Relaxed structures from a DFT study of an As vacancy near the interface of pseudomorphic In0.5Ga0.5P on GaAs(001)

They can include metastable forms and reference structures, such as a clean host or a free molecule. Learned potentials proposed many of the starting structures, and made any amorphous part.

A periodic cell (As47Ga76In20P48, charge -1), relaxed in r2SCAN:
191
Lattice="11.3359 0 0 0 11.3359 0 0 0 33.8213" pbc="T T T"
Ga 0.003 0.001 0.695
Ga 5.666 0.001 0.699
Ga 2.834 2.823 0.668
Ga 8.501 2.837 0.662
Ga 0 5.68 0.7
Ga 5.669 5.665 0.694
Ga 2.831 8.501 0.663
Ga 8.504 8.501 0.667
As 1.415 1.418 2.11
As 7.069 1.445 2.099
As 4.256 4.231 2.093
As 9.938 4.227 2.092
As 1.397 7.127 2.11
As 7.079 7.099 2.099
As 4.258 9.895 2.098
As 9.935 9.9 2.099
Ga 8.509 0.008 3.495
Ga 0.016 2.838 3.538
Ga 5.653 2.836 3.546
Ga 2.818 5.664 3.498
Ga 8.518 5.665 3.505
Ga 5.661 8.494 3.535
Ga 2.829 11.303 3.539
Ga 0.006 8.536 3.578
As 4.221 1.415 4.947
As 9.938 1.41 4.927
As 1.422 4.259 4.946
As 7.091 4.258 4.928
As 4.224 7.076 4.927
As 9.94 7.072 4.946
As 7.09 9.926 4.911
As 1.422 9.927 5.038
Ga 8.522 2.829 6.335
Ga 5.651 5.673 6.336
Ga 8.517 8.515 6.329
Ga 5.654 11.323 6.333
Ga 2.81 2.831 6.405
Ga 0.024 5.671 6.408
Ga 0.026 0.1 6.457
Ga 2.809 8.402 6.452
As 7.127 1.374 7.713
As 7.043 7.13 7.713
As 4.283 4.232 7.763
As 9.892 4.267 7.767
As 4.21 9.94 7.755
As 9.962 9.894 7.755
As 1.333 1.625 7.953
As 1.5 6.882 7.952
Ga 5.727 2.796 9.105
Ga 8.445 5.706 9.107
Ga 2.793 0.058 9.158
Ga 0.041 8.444 9.158
Ga 5.641 8.526 9.152
Ga 8.53 11.312 9.152
Ga 11.253 3.229 9.579
Ga 2.92 5.275 9.572
As 4.266 1.454 10.526
As 9.906 7.052 10.528
As 9.888 1.423 10.573
As 7.084 4.249 10.554
As 4.284 7.083 10.572
As 1.416 9.917 10.562
As 7.085 9.918 10.553
Ga 2.913 3.282 11.544
Ga 11.256 5.225 11.549
Ga 0.039 0.066 11.96
Ga 8.448 2.788 11.992
Ga 5.724 5.715 11.987
Ga 2.795 8.436 11.962
Ga 8.537 8.511 11.967
Ga 5.633 11.328 11.962
As 1.519 1.623 13.159
As 1.324 6.867 13.163
As 7.05 1.369 13.397
As 9.883 4.228 13.354
As 4.276 4.294 13.351
As 7.129 7.118 13.397
As 4.204 9.91 13.352
As 9.956 9.945 13.355
Ga 0.022 8.405 14.643
Ga 2.811 0.099 14.682
Ga 0.029 2.823 14.688
Ga 2.802 5.679 14.73
Ga 5.647 2.827 14.752
Ga 8.522 5.677 14.798
Ga 5.652 8.52 14.759
Ga 8.517 11.319 14.803
As 1.406 9.898 16.075
As 4.241 1.443 16.183
As 9.954 1.443 16.164
As 1.403 4.229 16.167
As 7.072 4.229 16.177
As 4.239 7.103 16.163
As 9.953 7.108 16.185
As 7.071 9.897 16.198
Ga 0.003 11.304 17.538
Ga 5.661 0.008 17.581
Ga 2.817 2.84 17.61
Ga 8.514 2.835 17.6
Ga 0.014 5.664 17.579
Ga 5.654 5.668 17.568
Ga 2.83 8.534 17.57
Ga 8.507 8.497 17.614
P 1.465 1.312 18.897
P 7.144 1.339 18.908
P 4.189 4.337 18.913
P 9.868 4.336 18.913
P 1.479 7.02 18.898
P 7.137 6.995 18.908
P 4.19 10.007 18.909
P 9.867 10.001 18.909
Ga 2.829 0.001 20.347
Ga 8.503 0.001 20.344
In 0 2.821 20.319
In 5.668 2.838 20.326
Ga 2.834 5.682 20.342
Ga 8.5 5.664 20.348
In 0.002 8.501 20.327
In 5.665 8.502 20.322
P 4.12 1.432 21.761
P 9.787 1.43 21.766
P 1.546 4.237 21.753
P 7.214 4.237 21.768
P 4.121 7.102 21.767
P 9.787 7.099 21.763
P 1.546 9.905 21.767
P 7.214 9.905 21.76
In -0.001 0 23.178
In 5.667 0.001 23.173
Ga 2.833 2.838 23.194
Ga 8.501 2.834 23.2
In -0.001 5.664 23.171
In 5.667 5.67 23.177
Ga 2.833 8.504 23.201
Ga 8.501 8.503 23.197
P 1.534 1.42 24.614
P 7.2 1.417 24.616
P 4.133 4.251 24.615
P 9.802 4.251 24.616
P 1.532 7.084 24.614
P 7.202 7.087 24.617
P 4.134 9.92 24.617
P 9.801 9.918 24.616
Ga 2.833 0.002 26.036
Ga 8.501 0 26.037
In 0 2.835 26.05
In 5.666 2.834 26.05
Ga 2.832 5.668 26.036
Ga 8.502 5.669 26.037
In -0.001 8.501 26.049
In 5.667 8.503 26.051
P 4.133 1.406 27.47
P 9.802 1.405 27.468
P 1.533 4.264 27.469
P 7.201 4.263 27.469
P 4.133 7.073 27.468
P 9.802 7.073 27.47
P 1.533 9.932 27.469
P 7.201 9.931 27.469
In -0.001 0.001 28.926
In 5.668 0 28.925
Ga 2.833 2.835 28.875
Ga 8.502 2.834 28.874
In 0 5.668 28.926
In 5.667 5.668 28.925
Ga 2.833 8.501 28.875
Ga 8.501 8.503 28.874
P 1.546 1.446 30.323
P 7.216 1.443 30.321
P 4.12 4.224 30.322
P 9.788 4.225 30.321
P 1.549 7.11 30.323
P 7.214 7.113 30.321
P 4.12 9.892 30.321
P 9.787 9.893 30.321
Ga 2.833 0 31.726
Ga 8.502 0 31.73
Ga 2.834 5.665 31.732
Ga 8.501 5.669 31.726
In -0.001 2.838 31.779
In 5.668 2.833 31.773
In -0.001 8.503 31.773
In 5.668 8.503 31.776
P 4.191 1.325 33.175
P 9.857 1.327 33.179
P 1.479 4.342 33.187
P 7.146 4.341 33.174
P 4.19 6.995 33.179
P 9.856 6.997 33.176
P 1.478 10.009 33.175
P 7.147 10.009 33.182

A periodic cell (As47Ga76In20P48, charge -1), relaxed in r2SCAN:
191
Lattice="11.3359 0 0 0 11.3359 0 0 0 33.8213" pbc="T T T"
Ga 8.532 2.87 0.65
Ga 0.027 0.045 0.68
Ga 5.698 0.04 0.689
Ga 2.873 2.873 0.66
Ga 0.031 5.717 0.692
Ga 5.691 5.701 0.682
Ga 2.857 8.534 0.65
Ga 8.532 8.542 0.656
As 1.433 1.486 2.077
As 7.11 1.48 2.088
As 4.307 4.266 2.1
As 9.969 4.266 2.073
As 7.1 7.141 2.074
As 1.428 7.165 2.101
As 4.285 9.934 2.073
As 9.957 9.954 2.083
Ga 2.864 0.046 3.473
Ga 8.544 0.058 3.505
Ga 0.044 2.889 3.534
Ga 2.856 5.703 3.488
Ga 8.543 5.709 3.468
Ga 5.697 8.543 3.512
Ga 0.035 8.595 3.549
Ga 5.733 2.881 3.556
As 4.283 1.44 4.904
As 9.972 1.466 4.943
As 1.457 4.302 4.934
As 7.198 4.291 4.946
As 4.276 7.123 4.897
As 9.928 7.149 4.888
As 7.115 9.973 4.908
As 1.441 10.046 4.955
Ga 5.705 0.045 6.341
Ga 5.724 5.709 6.294
Ga 0.006 5.757 6.311
Ga 2.86 8.569 6.303
Ga 8.529 8.565 6.336
Ga 2.865 2.825 6.35
Ga 8.634 2.887 6.433
Ga 0.065 0.157 6.464
As 4.325 4.276 7.664
As 1.455 7.15 7.69
As 7.087 7.138 7.724
As 4.261 9.966 7.739
As 7.144 1.439 7.76
As 9.943 9.977 7.758
As 1.402 1.671 7.939
As 10.08 4.348 7.855
Ga 2.629 5.415 9.042
Ga 2.782 0.039 9.115
Ga 5.713 2.893 9.114
Ga 8.515 5.726 9.123
Ga 0.008 8.506 9.126
Ga 8.568 0.062 9.234
Ga 5.595 8.461 9.156
Ga 0.632 3.853 9.554
As 4.276 1.417 10.511
As 10.059 1.581 10.453
As 4.12 6.951 10.462
As 7.07 9.892 10.534
As 7.129 4.252 10.557
As 9.944 7.072 10.566
As 1.412 9.917 10.556
Ga 11.284 5.272 11.718
Ga 11.241 0.01 11.872
Ga 8.521 2.733 11.939
Ga 5.643 5.661 11.885
Ga 2.778 8.395 11.924
Ga 8.489 8.479 11.966
Ga 5.653 11.276 11.976
Ga 3.006 2.589 12.184
As 1.323 6.886 13.227
As 4.189 9.856 13.348
As 1.343 1.344 13.396
As 7.063 1.363 13.378
As 9.837 4.202 13.402
As 4.247 4.269 13.385
As 7.051 7.047 13.361
As 9.905 9.903 13.367
Ga 11.312 8.385 14.675
Ga 5.654 2.78 14.778
Ga 11.286 2.823 14.784
Ga 8.453 5.634 14.809
Ga 2.763 5.656 14.784
Ga 5.636 8.471 14.757
Ga 2.804 11.261 14.815
Ga 8.482 11.293 14.809
As 4.227 1.393 16.203
As 9.905 1.398 16.216
As 1.381 4.197 16.213
As 7.035 4.196 16.221
As 4.225 7.07 16.191
As 9.9 7.069 16.194
As 1.356 9.807 16.171
As 7.045 9.86 16.206
Ga 2.806 2.797 17.639
Ga 8.478 2.8 17.643
Ga 5.625 5.636 17.606
Ga 11.307 5.64 17.602
Ga 2.808 8.466 17.63
Ga 8.481 8.469 17.632
Ga 5.646 11.302 17.606
Ga 11.31 11.277 17.588
P 1.447 1.285 18.927
P 7.116 1.302 18.942
P 4.164 4.303 18.943
P 9.84 4.308 18.939
P 1.448 6.971 18.939
P 7.114 6.969 18.932
P 4.17 9.971 18.934
P 9.839 9.968 18.939
In 11.321 2.803 20.343
In 5.652 8.479 20.349
In 5.651 2.813 20.355
Ga 2.81 5.643 20.377
Ga 8.482 5.646 20.372
In 11.32 8.478 20.355
Ga 2.817 11.31 20.372
Ga 8.486 11.312 20.374
P 4.103 1.411 21.784
P 9.773 1.411 21.784
P 1.527 4.211 21.785
P 7.199 4.218 21.787
P 4.104 7.079 21.784
P 9.77 7.079 21.785
P 1.532 9.885 21.787
P 7.198 9.884 21.785
Ga 2.825 2.821 23.218
Ga 8.494 2.823 23.218
In 5.659 5.659 23.195
In 11.326 5.655 23.194
Ga 2.826 8.49 23.218
Ga 8.493 8.49 23.218
In 5.66 11.326 23.195
In 11.329 11.326 23.196
P 1.527 1.41 24.632
P 7.195 1.41 24.63
P 4.127 4.243 24.629
P 9.794 4.243 24.631
P 1.526 7.077 24.629
P 7.194 7.078 24.631
P 4.127 9.911 24.629
P 9.795 9.911 24.63
Ga 2.835 0 26.048
Ga 8.503 0.001 26.049
Ga 2.835 5.669 26.048
Ga 8.502 5.669 26.048
In 0.002 2.837 26.063
In 5.671 2.837 26.063
In 0.003 8.505 26.062
In 5.67 8.505 26.062
P 4.136 1.41 27.474
P 9.805 1.41 27.476
P 1.536 4.269 27.476
P 7.205 4.269 27.478
P 4.136 7.078 27.475
P 9.804 7.078 27.474
P 1.536 9.938 27.477
P 7.204 9.937 27.476
In 0.012 0.018 28.933
In 5.679 0.015 28.93
Ga 2.845 2.847 28.878
Ga 8.514 2.848 28.88
In 0.011 5.685 28.929
In 5.68 5.685 28.93
Ga 2.845 8.516 28.879
Ga 8.512 8.515 28.878
P 1.561 1.465 30.324
P 7.228 1.462 30.319
P 4.132 4.242 30.318
P 9.802 4.244 30.323
P 1.559 7.13 30.319
P 7.227 7.131 30.322
P 4.132 9.91 30.322
P 9.799 9.91 30.318
Ga 2.855 0.027 31.727
Ga 8.522 0.026 31.722
Ga 2.855 5.695 31.721
Ga 8.523 5.696 31.726
In 0.027 2.87 31.779
In 5.69 2.862 31.77
In 0.021 8.532 31.77
In 5.689 8.531 31.776
P 4.215 1.358 33.17
P 9.879 1.36 33.163
P 1.509 4.381 33.179
P 7.168 4.371 33.168
P 4.208 7.022 33.167
P 9.88 7.029 33.17
P 1.498 10.04 33.169
P 7.169 10.042 33.172

A periodic cell (As47Ga76In20P48, net moment 1 μB), relaxed in r2SCAN:
191
Lattice="11.3359 0 0 0 11.3359 0 0 0 33.8213" pbc="T T T"
Ga 8.516 2.817 0.641
Ga 2.845 8.482 0.642
Ga 8.515 8.482 0.649
Ga 2.852 2.807 0.652
Ga 5.683 5.648 0.678
Ga 0.011 5.651 0.677
Ga 0.015 11.316 0.678
Ga 5.68 11.318 0.678
As 1.427 1.403 2.09
As 7.091 1.42 2.078
As 4.284 4.206 2.084
As 9.945 4.208 2.08
As 1.421 7.086 2.079
As 7.093 7.08 2.087
As 4.276 9.873 2.079
As 9.95 9.873 2.084
Ga 0.024 2.815 3.514
Ga 5.696 2.813 3.527
Ga 2.845 5.639 3.474
Ga 8.522 5.64 3.49
Ga 0.02 8.476 3.528
Ga 5.679 8.475 3.517
Ga 2.848 11.288 3.497
Ga 8.521 11.317 3.471
As 4.261 1.386 4.909
As 9.941 1.387 4.907
As 1.436 4.239 4.918
As 7.122 4.231 4.942
As 4.257 7.044 4.913
As 9.947 7.041 4.93
As 7.111 9.9 4.902
As 1.446 9.866 4.957
Ga 2.852 2.811 6.328
Ga 5.671 5.645 6.339
Ga 8.524 8.475 6.317
Ga 0.018 11.319 6.335
Ga 5.685 11.307 6.313
Ga 8.569 2.813 6.357
Ga 0.03 5.639 6.375
Ga 2.842 8.399 6.393
As 7.122 1.382 7.717
As 7.104 7.063 7.735
As 4.269 9.882 7.725
As 9.949 9.882 7.737
As 1.428 1.415 7.751
As 4.254 4.222 7.757
As 10.011 4.202 7.823
As 1.476 6.929 7.881
Ga 5.692 2.79 9.107
Ga 8.502 5.614 9.136
Ga 0.062 8.482 9.139
Ga 5.677 8.479 9.141
Ga 2.865 11.325 9.118
Ga 8.523 11.309 9.139
Ga 0.159 2.844 9.339
Ga 2.834 5.397 9.44
As 4.193 1.487 10.521
As 9.888 7.115 10.52
As 7.05 9.945 10.546
As 9.913 1.407 10.558
As 7.053 4.25 10.554
As 4.261 7.081 10.565
As 1.416 9.945 10.554
Ga 2.586 3.226 11.429
Ga 8.471 2.825 11.931
Ga 2.849 8.533 11.932
Ga 0.008 0.044 11.987
Ga 5.614 0.059 11.954
Ga 5.655 5.688 11.998
Ga 8.469 8.551 11.985
Ga 11.113 5.889 12.18
As 1.468 1.591 13.198
As 4.13 4.249 13.251
As 7.063 1.431 13.373
As 9.871 4.235 13.397
As 1.449 7.118 13.392
As 7.083 7.105 13.39
As 4.226 9.962 13.37
As 9.909 9.958 13.38
Ga 2.806 0.118 14.715
Ga 0.036 2.829 14.739
Ga 5.585 2.867 14.698
Ga 8.483 0.026 14.814
Ga 2.848 5.649 14.797
Ga 8.472 5.704 14.84
Ga 5.649 8.536 14.772
Ga 11.313 8.545 14.789
As 4.239 1.473 16.186
As 9.927 1.468 16.184
As 1.392 4.249 16.2
As 7.019 4.24 16.171
As 4.245 7.127 16.191
As 9.925 7.128 16.215
As 7.06 9.921 16.206
As 1.409 9.973 16.157
Ga 5.648 0.029 17.593
Ga 11.322 0.026 17.594
Ga 2.819 2.857 17.636
Ga 8.478 2.858 17.61
Ga 5.65 5.692 17.599
Ga 11.331 5.685 17.61
Ga 2.82 8.546 17.608
Ga 8.487 8.525 17.644
P 1.46 1.352 18.929
P 7.128 1.355 18.92
P 4.184 4.356 18.93
P 9.843 4.353 18.92
P 1.466 7.035 18.918
P 7.127 7.017 18.93
P 4.182 10.027 18.923
P 9.856 10.025 18.928
In 5.659 2.853 20.347
In 11.318 2.852 20.344
In 5.653 8.522 20.345
In 11.327 8.521 20.349
Ga 2.821 0.018 20.368
Ga 8.49 0.02 20.364
Ga 2.825 5.695 20.363
Ga 8.49 5.683 20.369
P 4.114 1.444 21.774
P 9.78 1.443 21.776
P 7.209 4.25 21.778
P 1.538 4.254 21.768
P 4.114 7.114 21.777
P 9.782 7.111 21.774
P 1.542 9.918 21.778
P 7.208 9.919 21.772
In 5.662 0.011 23.189
In 11.329 0.011 23.189
Ga 2.826 2.847 23.206
Ga 8.496 2.844 23.213
In 5.662 5.68 23.19
In 11.33 5.679 23.189
Ga 2.828 8.513 23.213
Ga 8.495 8.512 23.209
P 1.532 1.425 24.62
P 7.2 1.423 24.623
P 4.131 4.256 24.62
P 9.8 4.256 24.622
P 1.532 7.091 24.623
P 7.201 7.092 24.622
P 4.133 9.924 24.623
P 9.8 9.923 24.621
Ga 2.833 0.004 26.041
Ga 8.5 0.002 26.041
Ga 2.832 5.67 26.041
Ga 8.501 5.671 26.042
In 5.665 2.838 26.055
In 11.335 2.838 26.055
In 5.666 8.506 26.056
In 11.334 8.506 26.056
P 4.137 1.403 27.469
P 9.805 1.403 27.469
P 1.537 4.261 27.47
P 7.205 4.261 27.47
P 4.137 7.07 27.469
P 9.805 7.07 27.47
P 1.537 9.929 27.47
P 7.205 9.929 27.47
Ga 2.838 2.829 28.871
Ga 8.506 2.829 28.872
In 0.004 5.664 28.923
In 5.671 5.664 28.922
Ga 2.838 8.496 28.872
Ga 8.506 8.497 28.871
In 0.003 11.332 28.922
In 5.671 11.332 28.922
P 1.556 1.434 30.317
P 7.225 1.433 30.317
P 4.128 4.215 30.317
P 9.797 4.215 30.317
P 1.557 7.1 30.319
P 7.224 7.102 30.316
P 4.129 9.883 30.316
P 9.796 9.883 30.316
Ga 2.843 5.653 31.721
Ga 8.51 5.657 31.716
Ga 2.842 11.323 31.716
Ga 8.511 11.323 31.719
In 0.01 2.822 31.765
In 5.676 2.822 31.762
In 0.007 8.49 31.762
In 5.676 8.491 31.764
P 4.203 1.309 33.165
P 9.871 1.31 33.168
P 1.493 4.32 33.174
P 7.159 4.325 33.165
P 4.204 6.978 33.168
P 9.869 6.979 33.166
P 1.491 9.992 33.165
P 7.159 9.992 33.171

A periodic cell (As47Ga76In20P48, charge +1), relaxed in r2SCAN:
191
Lattice="11.3359 0 0 0 11.3359 0 0 0 33.8213" pbc="T T T"
Ga 2.834 2.855 0.631
Ga 8.496 2.857 0.63
Ga 2.83 8.526 0.63
Ga 8.503 8.526 0.632
Ga 5.667 0.026 0.667
Ga 11.334 0.021 0.661
Ga 5.666 5.689 0.661
Ga 11.332 5.7 0.669
As 1.403 1.461 2.067
As 7.069 1.468 2.079
As 4.263 4.255 2.072
As 9.925 4.256 2.068
As 1.397 7.15 2.081
As 7.072 7.13 2.066
As 4.255 9.926 2.07
As 9.928 9.928 2.075
Ga 2.825 5.696 3.447
Ga 2.833 0.033 3.462
Ga 8.506 0.035 3.465
Ga 5.666 2.867 3.515
Ga 11.331 2.859 3.495
Ga 8.504 5.701 3.456
Ga 5.671 8.535 3.49
Ga 0.001 8.557 3.526
As 4.232 1.444 4.915
As 9.919 1.446 4.915
As 1.419 4.282 4.891
As 7.11 4.284 4.914
As 4.236 7.111 4.883
As 9.915 7.11 4.903
As 1.406 10.015 4.943
As 7.087 9.961 4.896
Ga 5.666 0.033 6.309
Ga 2.782 2.839 6.324
Ga 8.53 2.862 6.345
Ga 5.68 5.718 6.281
Ga 11.311 5.66 6.299
Ga 8.507 8.547 6.302
Ga 2.844 8.562 6.283
Ga 0.007 0.121 6.407
As 7.086 1.442 7.733
As 4.274 4.234 7.702
As 1.376 7.134 7.692
As 7.066 7.137 7.709
As 4.233 9.969 7.73
As 9.928 9.952 7.736
As 9.946 4.28 7.787
As 1.363 1.608 7.902
Ga 3.079 5.941 8.882
Ga 2.78 0.035 9.13
Ga 8.532 0.049 9.143
Ga 8.483 5.719 9.101
Ga 5.683 8.568 9.124
Ga 5.705 2.865 9.164
Ga 11.31 8.522 9.165
Ga 0.073 3.197 9.509
As 4.271 1.399 10.528
As 9.944 7.033 10.542
As 9.951 1.47 10.569
As 7.129 4.251 10.557
As 4.288 7.122 10.582
As 1.417 9.915 10.559
As 7.128 9.924 10.553
Ga 0.056 5.293 11.619
Ga 5.702 5.639 11.947
Ga 11.307 11.315 11.947
Ga 8.489 2.784 12.011
Ga 2.778 8.459 11.992
Ga 8.525 8.458 11.974
Ga 5.673 11.283 11.99
Ga 3.023 2.598 12.196
As 1.355 6.881 13.214
As 9.936 4.228 13.339
As 1.379 1.355 13.419
As 7.072 1.363 13.4
As 4.26 4.27 13.395
As 7.089 7.057 13.38
As 4.226 9.878 13.379
As 9.916 9.894 13.378
Ga -0.001 8.383 14.69
Ga 5.673 2.787 14.805
Ga 11.309 2.829 14.796
Ga 8.522 5.643 14.795
Ga 2.783 5.657 14.802
Ga 5.66 8.47 14.787
Ga 8.5 11.293 14.834
Ga 2.839 11.273 14.852
As 4.25 1.405 16.222
As 9.924 1.403 16.212
As 1.401 4.2 16.216
As 7.086 4.205 16.197
As 4.243 7.069 16.195
As 9.933 7.07 16.199
As 1.383 9.806 16.168
As 7.065 9.862 16.216
Ga 5.66 5.636 17.603
Ga 11.331 5.638 17.619
Ga 2.827 8.465 17.645
Ga 8.5 8.468 17.646
Ga 5.665 11.303 17.626
Ga 11.33 11.278 17.593
Ga 2.823 2.804 17.659
Ga 8.498 2.801 17.653
P 1.462 1.286 18.924
P 7.134 1.307 18.941
P 4.192 4.306 18.935
P 9.856 4.307 18.938
P 1.465 6.973 18.94
P 7.132 6.97 18.929
P 4.185 9.97 18.934
P 9.858 9.969 18.934
In 5.663 2.811 20.366
In 11.332 2.798 20.353
Ga 2.831 5.643 20.38
Ga 8.494 5.643 20.379
In 5.664 8.474 20.358
In 11.332 8.476 20.365
Ga 2.828 11.308 20.379
Ga 8.5 11.31 20.379
P 4.111 1.408 21.78
P 9.781 1.408 21.782
P 1.54 4.211 21.775
P 7.208 4.218 21.785
P 4.114 7.077 21.782
P 9.778 7.077 21.781
P 1.54 9.885 21.785
P 7.208 9.884 21.779
Ga 2.829 2.817 23.217
Ga 8.498 2.818 23.219
In 11.332 5.648 23.192
In 5.664 5.653 23.2
Ga 2.83 8.486 23.219
Ga 8.497 8.486 23.218
In 5.664 11.319 23.195
In 11.332 11.32 23.199
P 1.527 1.407 24.626
P 7.195 1.407 24.625
P 4.126 4.238 24.625
P 9.796 4.239 24.625
P 1.526 7.073 24.623
P 7.195 7.076 24.626
P 4.127 9.907 24.625
P 9.794 9.906 24.626
Ga 2.829 5.662 26.042
Ga 8.498 5.662 26.043
Ga 2.83 11.33 26.044
Ga 8.498 11.33 26.043
In 5.664 2.828 26.058
In 11.333 2.828 26.058
In 5.665 8.497 26.058
In 11.333 8.495 26.057
P 4.127 1.404 27.471
P 9.795 1.404 27.47
P 1.528 4.262 27.47
P 7.196 4.262 27.47
P 4.127 7.072 27.469
P 9.796 7.072 27.47
P 1.527 9.93 27.47
P 7.196 9.93 27.47
In 5.665 0.004 28.918
In 11.333 0.005 28.919
Ga 2.83 2.839 28.868
Ga 8.499 2.838 28.868
In 5.665 5.673 28.918
In 11.333 5.672 28.918
Ga 2.831 8.506 28.868
Ga 8.498 8.507 28.867
P 1.542 1.454 30.316
P 7.211 1.452 30.313
P 4.113 4.235 30.314
P 9.783 4.235 30.315
P 1.543 7.119 30.313
P 7.21 7.121 30.314
P 4.114 9.902 30.314
P 9.781 9.903 30.314
Ga 2.832 0.014 31.708
Ga 8.499 0.015 31.709
Ga 2.831 5.683 31.71
Ga 8.499 5.683 31.708
In 5.666 2.849 31.751
In 11.334 2.852 31.758
In 5.667 8.518 31.755
In 11.334 8.517 31.75
P 4.187 1.346 33.16
P 9.852 1.347 33.163
P 1.475 4.364 33.169
P 7.141 4.359 33.158
P 4.184 7.015 33.162
P 9.853 7.016 33.16
P 1.473 10.027 33.158
P 7.142 10.029 33.164

A periodic cell (As47Ga76In20P48, charge +2, net moment 1 μB), relaxed in r2SCAN:
191
Lattice="11.3359 0 0 0 11.3359 0 0 0 33.8213" pbc="T T T"
Ga 5.668 0.002 0.64
Ga 2.835 2.835 0.604
Ga 8.499 2.835 0.603
Ga -0.001 5.67 0.638
Ga 5.671 5.67 0.637
Ga 2.835 8.507 0.603
Ga 8.502 8.503 0.606
Ga -0.001 11.334 0.638
As 1.407 1.436 2.045
As 7.074 1.439 2.05
As 4.266 4.231 2.045
As 9.926 4.231 2.046
As 1.406 7.112 2.045
As 7.075 7.108 2.05
As 4.262 9.899 2.05
As 9.929 9.899 2.05
Ga 2.837 0.004 3.426
Ga 2.842 5.678 3.415
Ga 8.505 5.672 3.426
Ga 8.498 11.333 3.428
Ga 5.666 2.833 3.469
Ga 11.328 2.827 3.459
Ga 5.673 8.508 3.47
Ga 11.334 8.501 3.469
As 1.422 4.261 4.848
As 4.247 1.41 4.881
As 9.912 1.409 4.877
As 7.09 4.26 4.876
As 4.248 7.08 4.875
As 9.913 7.08 4.881
As 1.422 9.929 4.876
As 7.09 9.928 4.882
Ga 2.821 2.849 6.248
Ga 5.669 0.001 6.288
Ga 8.486 2.818 6.275
Ga 0.013 5.656 6.252
Ga 5.684 5.687 6.276
Ga 2.852 8.52 6.272
Ga 8.502 8.504 6.284
Ga 11.319 11.322 6.279
As 1.45 1.409 7.703
As 7.079 1.418 7.72
As 4.265 4.218 7.7
As 9.908 4.284 7.702
As 1.384 7.102 7.699
As 7.089 7.09 7.719
As 4.254 9.924 7.719
As 9.918 9.914 7.72
Ga 11.116 2.616 8.933
Ga 3.061 5.897 8.923
Ga 5.686 2.833 9.148
Ga 8.483 5.672 9.148
Ga 5.687 8.522 9.121
Ga 11.333 8.521 9.148
Ga 2.836 11.318 9.148
Ga 8.484 11.319 9.122
As 4.238 1.433 10.545
As 9.933 7.074 10.545
As 9.895 1.395 10.599
As 7.084 4.25 10.561
As 4.277 7.113 10.598
As 1.416 9.918 10.561
As 7.084 9.918 10.568
Ga 5.664 0.003 11.996
Ga 8.479 2.842 11.995
Ga 5.69 5.659 11.99
Ga 2.825 8.525 11.994
Ga 8.504 8.498 12
Ga 0.008 11.313 11.99
Ga 2.907 2.76 12.093
Ga 11.264 5.739 12.085
As 1.395 1.405 13.41
As 7.088 1.406 13.402
As 9.911 4.233 13.409
As 4.246 4.287 13.409
As 1.449 7.077 13.408
As 7.091 7.079 13.402
As 4.248 9.929 13.402
As 9.911 9.925 13.402
Ga 5.671 2.821 14.814
Ga 11.334 2.833 14.835
Ga 5.669 8.504 14.812
Ga 11.323 8.505 14.813
Ga 2.834 5.668 14.882
Ga 8.495 5.68 14.861
Ga 2.845 11.329 14.861
Ga 8.499 11.334 14.857
As 4.261 1.44 16.237
As 9.925 1.434 16.24
As 1.404 4.228 16.246
As 7.072 4.228 16.233
As 4.267 7.112 16.24
As 9.931 7.106 16.237
As 1.405 9.895 16.233
As 7.073 9.896 16.235
Ga 5.669 5.67 17.649
Ga 5.669 11.334 17.648
Ga 11.333 11.333 17.649
Ga 2.834 2.832 17.688
Ga 8.499 2.831 17.683
Ga 11.334 5.669 17.653
Ga 2.836 8.503 17.684
Ga 8.499 8.503 17.683
P 1.471 1.33 18.96
P 7.138 1.333 18.96
P 4.197 4.334 18.96
P 9.86 4.334 18.959
P 1.471 7.003 18.96
P 7.141 7.001 18.96
P 4.195 10.004 18.96
P 9.863 10.001 18.96
Ga 2.833 -0.001 20.406
Ga 8.501 0 20.405
In 5.668 2.834 20.39
In 11.334 2.833 20.387
Ga 2.834 5.669 20.404
Ga 8.501 5.668 20.406
In -0.001 8.502 20.39
In 5.667 8.502 20.388
P 4.119 1.43 21.799
P 9.787 1.429 21.798
P 1.547 4.238 21.797
P 7.216 4.239 21.8
P 4.119 7.098 21.799
P 9.787 7.097 21.799
P 1.548 9.906 21.8
P 7.216 9.906 21.799
In 0 0.001 23.214
In 5.668 0 23.213
Ga 2.833 2.835 23.234
Ga 8.502 2.834 23.235
In 0 5.668 23.213
In 5.668 5.668 23.214
Ga 2.834 8.502 23.235
Ga 8.502 8.502 23.234
P 1.534 1.419 24.634
P 7.202 1.419 24.634
P 9.801 4.25 24.634
P 4.133 4.25 24.634
P 1.534 7.086 24.634
P 7.202 7.087 24.635
P 4.133 9.918 24.635
P 9.801 9.918 24.634
Ga 2.834 0.001 26.049
Ga 8.502 0.001 26.048
Ga 2.834 5.669 26.048
Ga 8.502 5.669 26.049
In 0 2.835 26.063
In 5.668 2.835 26.063
In 0 8.502 26.063
In 5.668 8.503 26.063
P 4.133 1.406 27.471
P 9.801 1.405 27.471
P 1.534 4.264 27.47
P 7.202 4.264 27.471
P 4.133 7.073 27.471
P 9.802 7.074 27.471
P 1.534 9.932 27.471
P 7.202 9.932 27.471
In 0 0.001 28.913
In 5.668 0.001 28.913
Ga 2.834 2.835 28.862
Ga 8.502 2.835 28.862
In 0 5.669 28.913
In 5.668 5.669 28.913
Ga 2.834 8.503 28.862
Ga 8.502 8.503 28.862
P 1.549 1.444 30.307
P 7.217 1.443 30.307
P 4.118 4.227 30.307
P 9.788 4.226 30.307
P 1.549 7.111 30.307
P 7.217 7.112 30.307
P 4.119 9.894 30.307
P 9.787 9.894 30.307
Ga 2.834 0.002 31.692
Ga 8.502 0.001 31.693
In -0.001 2.835 31.738
In 5.668 2.835 31.736
Ga 2.835 5.67 31.694
Ga 8.502 5.669 31.692
In 0 8.503 31.736
In 5.669 8.504 31.737
P 4.19 1.329 33.146
P 9.857 1.328 33.147
P 1.478 4.342 33.148
P 7.146 4.342 33.144
P 4.19 6.998 33.147
P 9.858 6.997 33.146
P 1.478 10.01 33.144
P 7.146 10.01 33.148
